* Ir(EtCp)(cod) adsorbed on Ir(211) precovered with 7.7 O per nm², 1.82 nm² cell, cod: 1,5-cyclooctadiene: rev-vdW-DF2 closest C(ads)–Ir(surf) contact 2.25 Å, longest carbon-carbon bond length in the adsorbate 1.54 Å, maximum Ir–C bond distance in the adsorbate 2.40 Å